Simulation summary

Formula	Case	Theory	Remark	Chain tilt with respect to the substrate normal [°]
clean copper (111) surface	ordered monolayer of the amine C18H39N (R-NH2 → RNH2*, R = octadecyl), molecules packed at 3.64 per nm², 1 to a cell	rev-vdW-DF2	this kind of calculation missed its lab check; such tilts were far too large	53
clean molybdenum (110) surface	ordered monolayer of the phosphonic acid C10H6F17O3P (R-PO(OH)2 → RPO3H* + ½ H2, R = 1H,1H,2H,2H-perfluorodecyl), molecules packed at 3.58 per nm², 1 to a cell	rev-vdW-DF2	this kind of calculation missed its lab check; such tilts were far too large	28